Calculated properties

crystal; space group; case; method; density of states within about 0.4 eV of the Fermi level [states/eV per atom]
Sc3AsTe3; P21/m; Se substituting for As, 1 in 4; HISS; 0.141
cubic Nb1 Rh3; Pm-3m, no. 221; Sn at the Nb position, x_Sn = 11.1%; DFT-r2SCAN; 0.617
orthorhombic Cl2 Cu2 O1; Fddd, no. 70; S at the Cl position, x_S = 25%; vdW-DF3-opt1; 0.575
tetragonal Ni2 Si2 Zr1; I4/mmm, no. 139; Sn at the Si position, substitution level 1/10; DFT-r2SCAN; 0.570